With r2SCAN meta-GGA, we obtain for Co2Ni (space group C2/c, #15) a magnetic moment of 1.47 μB per atom.